DFT results

| Compound | Method | Remark | c$_{v}$ (harmonic, 100 K) [J g⁻¹ K⁻¹] | c$_{v}$ (harmonic, 150 K) [J g⁻¹ K⁻¹] | c$_{v}$ (harmonic, 200 K) [J g⁻¹ K⁻¹] | c$_{v}$ (harmonic, 250 K) [J g⁻¹ K⁻¹] | c$_{v}$ (harmonic, 300 K) [J g⁻¹ K⁻¹] | c$_{v}$ (harmonic, 400 K) [J g⁻¹ K⁻¹] |
|---|---|---|---|---|---|---|---|---|
| melt-quenched amorphous Si–C (30 at.% Si and 70 at.% C, density 2.154 g/cm³) | r2SCAN+rVV10 | a learned potential made the glass | 0.207 | 0.373 | 0.525 | 0.658 | 0.772 | 0.950 |